Computed values

formula	symmetry	case	functional	remark	substitution energy [eV]
TaMoS4	P-6m2	Cl substituting for S (next to 3 Mo), 1 in 16	PBE+D3(BJ)	-	0.7
rhombohedral ordered Cd0.5Zn0.5Te	#160	silver on the zinc site (Ag_Zn), 1 out of 7	PET-OMAD-S (machine-learned potential)	-	0.9
tetragonal Si2CGe	#115	bismuth on the germanium site (Bi_Ge), 1 out of 8	PBEsol	-	1.9
rhombohedral NaBiTi2O6	#146	antimony on the titanium site (Sb_Ti) (3-fold site), 1 out of 8	MACE-MPA-0 (machine-learned potential)	-	5.3
trigonal HfTaS3Se	#156	niobium on the hafnium site (Nb_Hf), 1 out of 4	PBE+D3(BJ)	-	1.7
GaAl2PAs2	Cm	Se substituting for P, 1 in 6	r2SCAN+D3(BJ)-ATM	doubtful	0.8
WMo3N4	P-3m1	Nb substituting for W, 1 in 4	PBEsol	-	-1.9
Ge5Si7	P1	Ga substituting for Ge (site 5 of 5), 1 in 10	PBE	-	0.5